r²SCAN run on UFe8Al4 (I4/mmm, tetragonal) finished: local magnetic moment on U = -2.47 μB, local magnetic moment on Al = -0.12 μB